DFT results

Ge3SSeTe [P3m1, #156]
functional: GGA-PBE
remark: doubtful: it includes the strain energy of another functional's geometry
formation enthalpy: -0.16 eV/atom

ZnPb2SnO5 [P3m1], N substituting for O (site 2 of 5), 1 in 20
functional: SevenNet-0 (machine-learned potential)
remark: doubtful: it includes the strain energy of another functional's geometry
energy of substitution: 3.31 eV

GdInO3 [C2/m, #12]
functional: GGA-PBE
cell length a: 12.40 Å
b lattice parameter: 3.438 Å
lattice parameter c: 7.278 Å
calculated density: 7.107 g/cm3
average nearest-neighbor distance ⟨d_NN⟩: 2.175 Å
angle between the a and c axes of the conventional cell: 105.4 °

zinc-blende BP, (110) facet, 9.6 Å thin film
functional: PBE+D3(BJ)
remark: doubtful: it includes the strain energy of another functional's geometry
surface formation energy: 2.42 J/m2

MgVPBr [P4/mmm, #123], Vac_P^{0} defect, supercell of 32 atoms
functional: GGA-PBE
total magnetic moment per cell: 0.001 μB
highest spin moment of any atom: 2.620 μB

Ta3NbC4 [P4/mmm, #123], V_Ta^{0} defect (site 2 of 2), supercell of 32 atoms
functional: GGA-PBE
DOS within ~0.4 eV of E_F: 0.315 states/eV per atom

AuSn2 [Pbca, #61], V_Sn^{0} defect (site 1 of 2), supercell size: 24 atoms, chemical potential limit: Sn-rich
functional: GGA-PBEsol
formation energy: 1.16 eV

Na2S [Pnma], (010) surface, 6.5 Å film
functional: GGA-PBE
ionization potential (IP): 4.12 eV